We ran HSE06 hybrid DFT on the (N_O–Ge_Zr) defect complex in baddeleyite (zirconia) and found that its pair binding energy for (Ge_Zr-N_O)^•••• formed from Ge_Zr^× + N_O^•••• (positive = bound) is 1.66 eV, its pair binding energy for (Ge_Zr-N_O)^• formed from Ge_Zr^× + N_O^• (positive = bound) is 1.29 eV, its pair binding energy for (Ge_Zr-N_O)′ formed from Ge_Zr^× + N_O′ (positive = bound) is 0.41 eV and its pair binding energy for (Ge_Zr-N_O)′′′ formed from Ge_Zr′′ + N_O′ (positive = bound) is -0.59 eV.
When the (O_i–B_Si) defect complex in 4H-silicon carbide [P6_3mc, #186] is calculated with HSE06 hybrid DFT (remark: B_Si–O_i can rearrange into a lower defect), the pair binding energy for (B_Si-O_i)^× formed from B_Si′ + O_i^• (positive = bound) is 1.79 eV and the pair binding energy for (B_Si-O_i)′ formed from B_Si′ + O_i^× (positive = bound) is 1.15 eV.
When the (Zr_Al–Si_Al) defect complex in α-alumina is calculated with HSE06 hybrid DFT (remark: some electrons of Si_Al–Zr_Al(-4) may be the host's own; some electrons of Si_Al(-3) may be the host's own), the pair binding energy for (Si_Al-Zr_Al)′′′′ formed from Si_Al′′′ + Zr_Al′ (positive = bound) is 1.92 eV.
When the (V_P–Mg_Ga) defect complex in zinc blende gallium phosphide [F-43m, #216] is calculated with r2SCAN meta-GGA (remark: v_P can rearrange into a lower defect), the pair binding energy for (Mg_Ga-V_P)^•• formed from Mg_Ga′ + V_P^••• (positive = bound) is 1.27 eV, the pair binding energy for (Mg_Ga-V_P)^× formed from Mg_Ga′ + V_P^• (positive = bound) is 1.03 eV, the pair binding energy for (Mg_Ga-V_P)′ formed from Mg_Ga′ + V_P^× (positive = bound) is 0.90 eV, the pair binding energy for (Mg_Ga-V_P)′′ formed from Mg_Ga′ + V_P′ (positive = bound) is 0.31 eV and the pair binding energy for (Mg_Ga-V_P)′′′ formed from Mg_Ga′ + V_P′′ (positive = bound) is 0.23 eV.